Compound  System  Functional  Remark  Result
H-terminated Si(110) (apart from the reaction site)  band of the umbrella of SiH3 bonded to Ge (one mode per cell) at the reacting site after the step SiH4(g) → SiH3* + H* (at two bonded surface atoms (bare Ge and bare Ge)), in-plane cell area of 1.3 nm²  DFT-PBEsol  not checked against measurements; the product may have lower forms  out-of-plane IR intensity per cell 91 km/mol
amorphous SiO2 with 4.1 OH per nm²  band of the rock of CH3 bonded to O (4 modes per cell) at the reacting site after the step O-H* + SiPh(OMe)3 → O-SiPh(OMe)2* + MeOH, 1.5 nm² cell  DFT-PBEsol  not checked against measurements; one small patch, and a learned potential made the glass; the product may have lower forms; rough, from few k-points  per-cell infrared absorption intensity summed over x and y in the surface plane 96 km/mol